DFT results

the gas-phase oxidative addition PtCl2(CO)2 + CH4 → PtH(CH3)Cl2(CO)2 was studied in ωB97X-D3(BJ), where its entropy of activation at 298 K and 1 bar (singlet pathway, from separated reactants) equals -121.2 J/(mol K) and its ZPE contribution to ΔH‡ relative to the separated reactants on the singlet surface equals -3.2 kJ mol⁻¹.
Within r2SCAN, an O atom (bonded to 1 In and 3 Zn at 2.02 to 2.16 Å) in In-Ga-Zn oxide (amorphous, 5:1:6 metal atomic ratio) (defect-free, quenched sample 4) (remark: such values missed their lab check; a learned potential made the glass) is found to have a nuclear quadrupole coupling constant C_Q of ¹⁷O of 3.39 MHz and an asymmetry parameter η of the electric field gradient tensor of 0.62.